(112̄0)-oriented SrHfSbBi surface (R3m, no. 160), 8.5 Å film; GGA-PBEsol; E_vac − E_VBM 3.74 eV
MgMnO2 (C2/m); SCAN; maximum site-projected spin moment 4.493 Bohr magnetons
CuPt-ordered In₂AsSb (R3m, no. 160), neutral vacancy on the indium sublattice (next to 1 As and 3 Sb), 28-atom cell, from the pure elements; GGA-PBE (remark: doubtful: it includes the strain energy of another functional's geometry); formation energy E_f 1.38 eV
Al₃GaAs₄ (Pm, no. 6), neutral interstitial oxygen atom, 32-atom cell, from the pure elements; r²SCAN (remark: doubtful: it includes the strain energy of another functional's geometry); formation energy E_f -1.78 eV
Ga₄Se₃S (P3m1, no. 156); HSE; calculated widest band gap in the vicinity of the Fermi level 1.787 eV; calculated electronic gap between occupied and empty levels 1.787 eV
(100)-oriented HgCd₄Te₅ surface (I4̄, no. 82), 5.1 Å film; PBE0@PBE; E_vac − E_VBM 6.19 eV
alpha-BeCl₂ (Ibam, no. 72), selenium-on-chlorine substitution, 25% Se; r²SCAN; total spin moment per cell 1 Bohr magnetons; maximum site-projected spin moment 0.382 Bohr magnetons
K₃CsP₂O₆F₂ (Pmn2₁, no. 31); GGA-PBEsol; formation energy from the elements -2.46 eV atom⁻¹
In₂SeS (R3m, no. 160), isolated sheet, 4 layers; PET-OMAD-S+D3(BJ) (machine-learned potential); cleavage energy 0.49 J/m2
(001)-oriented Al₄SiO₈ surface (C2/m, no. 12), 14.8 Å film; GGA-PBEsol; γ_surf 1.87 J/m2
LiGeSi (R3m), (11-20) surface, 5.8 Å film; GGA-PBE; work function φ 4.00 eV
(110)-oriented NiCs₂F₆ surface (Fm3̄m, no. 225), 6.2 Å film; GGA-PBE; E_vac − E_CBM 5.40 eV
rock-salt BaTe (Fm-3m), (110) surface, 12.5 Å film; GGA-PBE; average nearest-neighbour interatomic distance 3.452 angstrom; z_max − z_min of the slab's atomic positions 9.985 angstrom; minimum nearest-neighbour distance 3.395 angstrom
(110)-oriented Zn₂NiPt surface (Pmmm, no. 47), 4.3 Å film; r²SCAN (remark: doubtful: it includes the strain energy of another functional's geometry); γ_surf 1.46 J/m2
YSc3In2N6 (Pmm2), neutral Sc vacancy (site 3 of 3), 24-atom cell; GGA-PBEsol; average outward displacement of the defect's nearest neighbors 0.199 angstrom; maximum host-atom displacement 0.250 angstrom
ZrHfAs₂Br₂ (P2/m, no. 10); PBE+D3(BJ); average DOS within approximately ±0.2 eV of the Fermi level 0.296 states/eV per atom
SnSiO₄ (Pmmm, no. 47); GGA-PBEsol; compression modulus 228 GPa
WMoS3Se (Pm); HSE06@PBE; calculated direct band gap 2.012 eV
SnZrSe₄ (C2/m, no. 12); LDA (VWN); average DOS within approximately ±0.2 eV of the Fermi level 0.275 states/eV per atom
(112̄0)-oriented hexagonal La₂O₂S surface (P3̄m1, no. 164), 10.2 Å film; r²SCAN; E_vac − E_VBM 4.32 eV
Cd3Se2Te (P3m1), (11-20) surface, 9.0 Å film; PET-OMat-S (machine-learned potential); γ_surf 0.21 J/m2
(100)-oriented α-PbO2-type GeO₂ surface (Pbcn, no. 60), 4.3 Å film; PBE+D3(BJ); E_vac − E_CBM 5.72 eV
W4Se7Te (Pm), neutral Se vacancy (site 7 of 7), 24-atom cell; rSCAN; calculated widest band gap in the vicinity of the Fermi level 0.512 eV; calculated electronic gap between occupied and empty levels 0.512 eV
RuCoWZr₃Si₃ (Pm, no. 6); rSCAN (remark: doubtful: it includes the strain energy of another functional's geometry); alloy formation enthalpy from the Amm2 parent compounds Zr₃WRu₂Si₃ and Zr₃WCo₂Si₃ -0.136 meV/atom
(101̄0)-oriented hcp Co surface, 10.6 Å film; GGA-PBEsol; γ_surf 2.70 J/m2 [measured: Co (β (HCP), P63/mmc): mean surface energy 2.1 J/m²]
Ti2MoWS8 (Pm); rev-vdW-DF2; formation energy from the elements -1.15 eV atom⁻¹
Ta6GaGe (Pm-3); MACE-MPA-0 (machine-learned potential); average volume per atom 16.7 A^3/atom
Al₆Cu₅Ir (Pmmm, no. 47), gold-on-copper substitution (next to 8 Al, 5 Cu and 1 Ir), 1 in 10; GGA-PBE; average DOS within approximately ±0.4 eV of the Fermi level 0.234 states/eV per atom
Al3GaAs2Sb2 (P3m1); GGA-PBEsol; average volume per atom 25.9 A^3/atom
Pb₃CdO₄ (P4mm, no. 99); LDA (VWN); calculated energy band gap 1.31 eV
(110)-oriented NiNbSi surface (F4̄3m, no. 216), 3.9 Å film; GGA-PBE; work function φ 4.39 eV
Ni₃CoSi₈ (Cmmm, no. 65), ruthenium-on-nickel substitution (site 1 of 2), 1 in 6; r²SCAN; average DOS within approximately ±0.4 eV of the Fermi level 0.191 states/eV per atom